Calculated properties

Compound, System, Theory, Remark, Calculated Eg (E_ext = -2 V/nm) [eV], Calculated Eg (E_ext = -1 V/nm) [eV], Calculated Eg (E_ext = -0.4 V/nm) [eV], Calculated Eg (E_ext = 0 V/nm) [eV], Calculated Eg (E_ext = 0.4 V/nm) [eV], Calculated Eg (E_ext = 1 V/nm) [eV]
a 3-layer stack of MoS2 in AbA BcB AbA stacking, "sites lettered from the bottom, anions in capitals, in an applied vertical field D/ε0, positive upward, atoms held fixed", LDA, not checked against measurements, 0.877, 0.927, 0.942, 0.945, 0.942, 0.927